When the (0001) surface of KLaTe2 in R-3m is calculated with r2SCAN meta-GGA, the valence band maximum below the vacuum level is 2.69 eV.
We ran r2SCAN+rVV10 on a (110) slab of PoO₂ in Fm3̄m, cubic and found that its valence band maximum below the vacuum level is 5.13 eV.
We ran r2SCAN meta-GGA on a (0001) slab of Li₃LaAs₂ in P3̄m1, trigonal and found that its valence band maximum below the vacuum level is 3.32 eV.
When the (0001) surface of Al7CrO12 in R-3 is calculated with r2SCAN meta-GGA, the valence band maximum below the vacuum level is 5.05 eV.
When a (010) slab of MnWSb₇(BF₄)₇F₃₆ in Cmm2, orthorhombic is calculated with r2SCAN+rVV10, the valence band maximum below the vacuum level is 7.46 eV.
When a (201̄) slab of Cs₂GeCl₄ in C2/m, monoclinic is calculated with r2SCAN+rVV10, the valence band maximum below the vacuum level is 5.82 eV.
We ran r2SCAN meta-GGA on a (010) slab of SrLa₂Ga₂O₇ in Ama2, orthorhombic and found that its valence band maximum below the vacuum level is 6.02 eV.
We ran r2SCAN+rVV10 on a (100) slab of Mg₂₂SnTe₂₄ in Amm2, orthorhombic and found that its valence band maximum below the vacuum level is 4.98 eV.